Simulation summary

formula & symmetry & functional & plasma energy ħω_p [eV] & root mean square (RMS) electron velocity on the Fermi surface [×10⁵ m/s] & ρλ [×10⁻¹⁶ Ω m²] & smallest intraband plasma frequency [eV] & largest principal plasma frequency [eV] & figure of merit ρλ along the optimal transport axis [×10⁻¹⁶ Ω m²] \\
\hline
orthorhombic Sr2BiSnSe5 & Cmc2_1, No. 36 & r²SCAN+rVV10 & 2.02 & 5.45 & 73.5 & 0.27 & 3.40 & 27.5 \\
SrCo2Ga9 & P6/mmm & r2SCAN & 3.41 & 7.56 & 32.8 & 3.14 & 3.89 & 25.9 \\